Task: estimate the HSE06 on r2SCAN geometries result for a Ga atom (bonded to 4 O; 3.72 Å from the defect) at interstitial H (charge -1; as a hydroxyl; nearest metals In at 2.7 Å, In at 2.8 Å, In at 2.8 Å, Ga at 2.8 Å and Ga at 2.9 Å) in low-density amorphous InGaZnO4 (4.75 g/cm³) (remark: such values missed their lab check; a learned potential made the glass; it may ionize in a larger cell; metals trap two of the electrons, and in HSE06 such forms are almost never as stable as charge +1; includes a lasting rearrangement of the glass).
Answer: quadrupole coupling C_Q of ⁷¹Ga 16.3 MHz